Computed values

Mg substituting for Hf in a stack of amorphous HfO2 sandwiched between TiN(001) electrodes (2.4 Å from the terminating plane of the electrode at interface 1, local bonding 1 N + 5 O, density per area 8.6×10¹³ cm⁻²) was studied in LAK (remark: one site in one model; only its sign was checked against measurements), where its shift in electron barrier height (positive if the EWF increases) equals 0.28 eV.